DFT results

Compound, Space group, System, Method, Remark, Result, experimental value
TiZr2Ru4Ge2Si2, Immm, -, PBEsol, -, θD from elastic constants 409.0 K, -
monoclinic Cu2UBa2S5, C2/m, -, optB88-vdW+U+SOC, -, calculated E_gap 0.79 eV, -
cubic Cd7Ru3, Im-3m, -, MVS, -, density of states within about 0.4 eV of the Fermi energy 0.639 states/eV per atom, -
delta-tungsten mononitride, P-6m2, under +6.75% shear between [0001] and [1-100], HSE06, -, calculated E_gap 0.00 eV, -
cubic Ga4Ti, Im-3m, -, PBEsol+DMFT, -, largest persistent d-electron local moment in the paramagnet 0.346 μB; max. d-shell μ_inst 1.605 μB; ratio of the quasiparticle effective mass to the band mass 1.159, -
monoclinic SnRh, C2/m, -, LDA, -, calculated E_gap 0.00 eV, -
monoclinic ReTa4S10, Cm, using the Ta4ReSe10 cell parameters, r²SCAN+rVV10, -, spin polarisation near the Fermi level -24.66 %, -
trigonal silicon carbide (SiC), P3m1, +2% biaxial strain parallel to (11-20), optB88-vdW, -, directionally averaged hole effective mass (harmonic mean) 0.611 m0, unstrained SiC (phase not stated): hole mass 1 m_e
NbPtIn, P-62m, -, r2SCAN, -, E_form -0.37 eV/atom, -
MoAg, Pm-3m, -, EAM (force field), -, K0 218 GPa, -
monoclinic NaH2I, P2_1/m, -, HSE06+D3(BJ), -, calculated E_gap 5.37 eV, -
orthorhombic Ag6Au2As, Immm, -, HSE06, -, density of states within about 0.2 eV of the Fermi energy 0.250 states/eV per atom, -
orthorhombic Fe2Sc2Ge3, Cmcm, -, PBEsol, -, E_form -0.57 eV/atom, -
CsY2TlSe4, P-6m2, -, PBEsol, -, cell volume per atom 29.5 Å³ per atom, -
MgIr2Ga2, P4/mbm, at 6 GPa, OFR2, -, cell volume per atom 14.5 Å³ per atom, -
Mg2SnSiAs4, I-4, "+2% biaxial strain in the (100) plane, other dimensions held", PBEsol, -, calculated E_gap 0.82 eV, -
tetragonal hafnium tritelluride (HfTe3), P4/nmm, -, r2SCAN, -, cell volume per atom 28.9 Å³ per atom, -
tetragonal CuCaAsF, P4/nmm, -, r2SCAN, -, lattice constant a 3.793 Å; c-axis lattice parameter 9.083 Å; ρ 5.020 g cm⁻³; mean nearest-neighbour (NN) spacing 2.383 Å; min. Ca–1NN distance 2.318 Å; longest Ca–X distance (X = first-shell neighbor) 2.318 Å, -
triclinic C8H12P4, P-1, -, rVV10, -, cell volume per atom 12.1 Å³ per atom, -
orthorhombic In2Sc3YN6, Amm2, -, PET-OMAD-S (machine-learned potential), -, cell volume per atom 12.2 Å³ per atom, -
tetragonal IrTa2, I4/mmm, -, PBEsol, -, density of states within about 0.2 eV of the Fermi energy 0.931 states/eV per atom; mean Fermi velocity ⟨vF⟩ 3.820 10⁵ m/s, -
cubic Cu3W, Fm-3m, -2.4% biaxial strain parallel to (001), WC, "doubtful: the average over energy may be far from the value at the Fermi level itself, and can even change the other way", density of states within about 0.2 eV of the Fermi energy 0.581 states/eV per atom, -
orthorhombic BiTaLi6O8, Fmm2, uniaxially strained by -1% along [010], HSE06, -, CBM effective mass 1.06 m0, -
tetragonal Pt5CrP, P4/mmm, ferromagnetically ordered, LDA, -, net magnetic moment μ 0.46 Bohr magnetons per atom, -